At the hybrid DFT (HSE06) level, BaSrBi₄S₁₂ [No. 12] shows a mixing energy relative to BaBi₂S₆ and SrBi₂S₆ in the P3̄1m structure of 3.045 meV atom⁻¹.

According to vdW-DF2, the (101̄0) facet of Sr₂Au₃Al₆ [No. 189] (20.6 Å thin film) has an electron work function of 2.76 eV.

At the hybrid DFT (HSE06) level, indium incorporated on the iron sublattice in Rb₃FeO₃ [No. 12] (site fraction 1/4) shows an energy of substitution of 1.07 eV.

At the hybrid DFT (HSE06) level, a neutral Ag vacancy (site 2 of 5) in Ag12InAl3 [P4/mmm] (32-atom cell) (remark: doubtful) shows a density of states within about 0.4 eV of the Fermi energy of 0.288 states/eV per atom.

At the SCAN level, a sheet of Sn3Se2S4 [P-1] (2 layers) shows a VBM depth below vacuum of 6.75 eV.

According to SOGGA, Al₁₁InSb₁₂ [No. 8] (remark: doubtful: it includes the strain energy of another functional's geometry) has a formation enthalpy of 0.04 eV per atom.

At the GAM level, SrCoAsO₆ [No. 149] shows a largest atomic spin magnetic moment of 1.302 μB.

According to hybrid DFT (HSE06), RhPt3Cu12 [P4/mmm] has a compression modulus of 162 GPa.

According to DFT (r2SCAN), Cu₃Ga₈Ge₄ [No. 5] has a theoretical E_gap of 0.00 eV.

At the PET-OMat-S (machine-learned potential) level, the (112̄0) facet of NaSmSe₂ [No. 166] (6.3 Å thin film) shows a surface energy of 0.73 J/m2.

At the r2SCAN+D3(BJ) level, chlorine incorporated on the sulfur sublattice in MgCdSTe [No. 24] (site fraction 1/8) shows an energy of substitution of 0.90 eV.

According to r2SCAN+D3(BJ), YInSe₃ [No. 156] has an a of 4.144 angstrom, a c-axis length of 9.669 angstrom, a theoretical density of 5.088 g/cc, a ⟨dNN⟩ of 2.651 angstrom and a mean spacing of neighbouring layers of 9.669 angstrom.

According to HSEsol, neutral zirconium on the niobium site in HfZrNb₂S₈ [No. 12] (calculated in a cell of 24 atoms) has a density of states within about 0.4 eV of the Fermi energy of 0.249 states/eV per atom.

At the HSEsol level, RuPt₅ [No. 123] shows a density of states within about 0.2 eV of the Fermi energy of 1.029 states/eV per atom.

According to DFT (r2SCAN), the (001) facet of Ti₄In₂C [No. 141] (19.1 Å thin film) has a density of states within about 0.2 eV of the Fermi energy of 0.922 states/eV per atom.

According to AM05, BaSrSn2N4 [I-4] has a cell volume per atom of 17.7 A^3/atom.

At the DFT (r2SCAN) level, Hf₃ZrSb₂As₂ [No. 156] shows a density of states within about 0.4 eV of the Fermi energy of 0.285 states/eV per atom.

According to hybrid DFT (HSE06), PbAgBi [No. 36] has a theoretical E_gap of 0.00 eV.

At the DFT (r2SCAN) level, Fe substituting for Ni (next to 6 Co and 6 Ni) in Co2Pt2Ni3 [R-3m] (8.33% Fe) shows an a of 2.619 angstrom, a c-axis length of 43.76 angstrom and a lattice volume change on a per-atom basis of 0.340 %.

At the DFT (PBEsol) level, copper incorporated on the silver sublattice in AuAgF₆ [No. 149] (site fraction 1/6) shows an energy of substitution of -0.71 eV.

According to r2SCAN+SOC, PuPt₂Si₂ [No. 129] (remark: not the ground state) has a density of states within about 0.4 eV of the Fermi energy of 0.858 states/eV per atom, a largest atomic spin magnetic moment of 4.836 μB and a maximum on-site orbital magnetic moment (absolute value) of 1.533 μB.

According to DD-r2SCANH, Ca2MgPAs [Cmc21] has a theoretical E_gap of 2.32 eV.

According to DFT (r2SCAN), the (110) facet of Cs₂AgGaCl₆ [No. 225] (7.2 Å thin film) has a surface energy of 0.22 J/m2.

At the GAM level, Y₆Rh₂AlIn₅Ge₄ [No. 38] (remark: doubtful: it includes the strain energy of another functional's geometry) shows a formation enthalpy of -0.52 eV per atom.